ClGe$_{4}$H$_{4}$N, 2D sheet; revPBE (remark: doubtful); ionization energy 4.50 eV
WTe$_{2}$ (tungsten(IV) telluride), 2D sheet; DFT-PBEsol; ionization energy 4.75 eV
GeSe (germanium(II) selenide), 2D sheet, biaxial in-plane strain ε = +1.5%; RPBE; ionization energy 4.30 eV
BiPSeTe$_{2}$, 2D sheet; DFT (LDA) (remark: doubtful); ionization energy 5.28 eV
Bi$_{4}$GeSnTe$_{8}$, 2D sheet; DFT (r2SCAN); ionization energy 5.11 eV
BiSb$_{3}$Se$_{2}$Te$_{4}$, 2D sheet; HSE06@PBE; ionization energy 5.31 eV
GeAsSe, sheet, +2% biaxial strain in its plane; DFT (LDA); ionization energy 5.87 eV
S$_{5}$Se$_{3}$Sn$_{4}$, 2D sheet, biaxial in-plane strain ε = +1.2%; DFT (r2SCAN) (remark: doubtful); ionization energy 6.52 eV
SeTeW, 2D sheet, biaxial in-plane strain ε = +2.25%; HSE03; ionization energy 5.13 eV
HgGeCl6, sheet; DFT-PBEsol; ionization energy 7.44 eV
Bi$_{3}$SbTe$_{6}$, 2D sheet; hybrid DFT (HSE06); ionization energy 5.57 eV
SnSe, sheet; RPBE; ionization energy 4.59 eV
BiSbS3, sheet; DFT (LDA) (remark: doubtful); ionization energy 6.25 eV
magnesium tin oxide (MgSn$_{2}$O$_{3}$), 2D sheet; PBE+D3(BJ); ionization energy 4.91 eV
Sb8Se6Te5S, sheet, +2% biaxial strain in its plane; DFT (LDA) (remark: doubtful); ionization energy 4.81 eV
InSSbTe$_{2}$, 2D sheet; HSE06@PBE (remark: doubtful); ionization energy 4.79 eV
cadmium bismuth sulfide (CdBi$_{2}$S$_{4}$), 2D sheet; HSEsol; ionization energy 6.70 eV
Ge$_{2}$SbScSe$_{5}$, 2D sheet, biaxial in-plane strain ε = +2%; DFT-PBEsol (remark: doubtful); ionization energy 5.11 eV
AsClTe, 2D sheet; hybrid DFT (HSE06); ionization energy 6.43 eV
ClGaTe, 2D sheet; DFT-PBE; ionization energy 6.65 eV
SSeSn, 2D sheet, biaxial in-plane strain ε = +1%; DFT-PBEsol (remark: doubtful); ionization energy 6.42 eV
magnesium zinc bromide (MgZnBr$_{4}$), 2D sheet; DFT (LDA); ionization energy 7.22 eV
TiF$_{3}$ (titanous fluoride), 2D sheet; DFT (r2SCAN); ionization energy 5.25 eV
BCOSc, 2D sheet; DFT (r2SCAN) (remark: doubtful); ionization energy 4.60 eV
Sc2Sb2S3Te3, sheet; AM05; ionization energy 5.01 eV
Mo$_{2}$SSe$_{3}$, 2D sheet, uniaxial Δa/a$_{0}$ = +4% at fixed transverse dimensions, with a the shortest lattice vector; DFT (r2SCAN) (remark: doubtful); ionization energy 5.51 eV
InTe, sheet; PW91; ionization energy 5.47 eV
Sb$_{2}$S$_{3}$ (diantimony trisulfide), 2D sheet, -1.6% uniaxial strain along the shortest lattice vector; DFT-PBE; ionization energy 5.83 eV
SnSe$_{2}$ (stannic selenide), 2D sheet, constrained to the PtSe$_{2}$ lattice; hybrid DFT (HSE06); ionization energy 6.20 eV
Bi$_{2}$STe$_{2}$, 2D sheet, biaxial in-plane strain ε = +2%; PBE+D4; ionization energy 5.59 eV
MoO$_{6}$Te, 2D sheet, constrained to the WMoO$_{6}$ lattice; rVV10 (remark: doubtful); ionization energy 8.22 eV
AsFPt, 2D sheet, +1.5% in-plane uniaxial strain perpendicular to the shortest lattice vector; DFT-PBE (remark: doubtful); ionization energy 6.02 eV